{"formula": "one F atom on free-standing graphene with a single C vacancy whose 3 rim atoms are replaced by N", "xc": "r2SCAN+rVV10", "remark": "barely checked against measurements", "binding energy (at its deepest site, against the free atom, positive if bound) [eV]": 2.51, "energy relative to ½ F2 (at its deepest site) [eV]": -1.67, "energy relative to an adatom on the pristine sheet (at its deepest site) [eV]": -1.00}
{"formula": "non-polar orthorhombic (Pbcn) Hf0.5Zr0.5O2 with C on 3.12% of the anion sites and compensating vacancies on 3.12% of the O sites", "case": "stress-free, one quasi-random Hf16Zr16C2O60 cell", "xc": "r2SCAN+rVV10", "effective coordination number of Hf": 5.6, "mean bond length of Hf [Å]": 2.086, "effective coordination number of Zr": 5.7, "mean bond length of Zr [Å]": 2.098, "effective coordination number of O": 2.9, "mean bond length of O [Å]": 2.089}
{"formula": "RuAl(110)/Pca2_1-Hf₀.₅Zr₀.₅O₂(001)/RuAl(110) heterostructure under short-circuit boundary conditions", "case": "8 cation planes thick, ordered alloy, CsCl-type RuAl strained to fit the film, abrupt single-domain model, polarization counted from cubic fluorite, with 1/2 O removed and 1/2 F added for each outermost cation at its top interface, polarized away from the top interface, at the interface that the polarization points away from", "xc": "r2SCAN+rVV10", "remark": "not checked against measurements", "areal density of contacts from the film's Hf to the electrode's Al [per nm²]": 5.0, "shortest length of contacts from the film's Hf to the electrode's Al [Å]": 3.04, "mean length of contacts from the film's Hf to the electrode's Al [Å]": 3.32, "areal density of contacts from the film's Zr to the electrode's Al [per nm²]": 3.8, "shortest length of contacts from the film's Zr to the electrode's Al [Å]": 3.11, "mean length of contacts from the film's Zr to the electrode's Al [Å]": 3.27}
{"formula": "rhombohedral perovskite lanthanum aluminate", "case": "N atom occupying an O lattice site next to an Al vacancy, charge +1, C1 symmetry, atom: the defect's N, with 2 O and 3 La as neighbours", "xc": "DFT-r2SCAN", "single-atom (Einstein) wavenumber (stiffest axis, with all other atoms held) [cm-1]": 869, "single-atom (Einstein) wavenumber (middle axis, with all other atoms held) [cm-1]": 691, "single-atom (Einstein) wavenumber (softest axis, with all other atoms held) [cm-1]": 362}
{"formula": "amorphous In-Zn mixed oxide with a molar In-to-Zn ratio of 1:1", "case": "O atom (bonded to 1 In and 3 Zn; 2.46 Å from the defect) at an O vacancy holding two H (charge 0; as two H on metals; the missing O was bonded to 3 In and 1 Zn; nearest metals Zn at 1.9 Å, In at 2.1 Å, In at 2.2 Å, In at 2.8 Å and In at 3.0 Å)", "xc": "HSE06 on r2SCAN geometries", "remark": "such values missed their lab check; a learned potential made the glass", "quadrupole coupling C_Q of ¹⁷O [MHz]": 2.29}
{"formula": "amorphous In-Ga oxide (In:Ga = 2:1)", "case": "O atom (bonded to 3 In and 1 Ga at 1.88 to 2.42 Å), defect-free, quenched sample 6", "xc": "LAK on r2SCAN geometries", "remark": "such values missed their lab check; a learned potential made the glass", "quadrupole coupling C_Q of ¹⁷O [MHz]": 2.23}
{"formula": "cleavage of SiH₂I₂* into SiH₂I* + I* on a TaSi₂(101̄2) slab terminated by Si and pre-covered by 3.9 N(CH₃)₂ per nm²", "case": "periodic surface cell of 1.53 square nanometres", "xc": "harmonic transition-state theory on optB88-vdW//rev-vdW-DF2", "remark": "the same calculation in rev-vdW-DF2 missed its lab check on clean surfaces' barriers; an adsorbed state may be short-lived; it may split as it lands; the layer rearranges into a higher form than its reference, and a lower one may exist; only an estimate, as no saddle converged", "log10 of the forward rate constant in s⁻¹ (200 °C)": 2.6, "log10 of the forward rate constant in s⁻¹ (300 °C)": 4.2, "log10 of the forward rate constant in s⁻¹ (400 °C)": 5.4}
{"formula": "amorphous In-Zn mixed oxide with a molar In-to-Zn ratio of 1:3", "case": "O atom (bonded to 2 In and 2 Zn; 2.70 Å from the defect) at an O vacancy holding one H (charge -1; as H on metal; the missing O was bonded to 1 In and 3 Zn; nearest metals Zn at 1.3 Å, In at 2.0 Å, Zn at 2.1 Å, Zn at 2.3 Å and Zn at 3.1 Å)", "xc": "DFT-r2SCAN", "remark": "not checked against measurements; a learned potential made the glass; it may ionize in a larger cell; metals trap two of the electrons, and in HSE06 such forms are almost never as stable as charge +1; without the cell's charged background, about 0.2 eV higher per unit of positive charge; with the core hole its sign may differ", "initial-state O 1s binding-energy shift (relative to its element's mean in the defect-free film) [eV]": 0.17, "initial-state O 1s binding-energy shift (relative to the same atom without the defect) [eV]": 0.12}